crystal  space group  system  theory  remark  total magnetic moment per atom [μ_B/atom]
Mn2Zn5  -  (001) film, about 10 Å thick ({11-23} on the underlying hexagonal axes)  HSE06  not the ground state  1.16
ScCr2Te4  C2/m  (001) surface, 6.1 Å film  PBEsol  -  0.36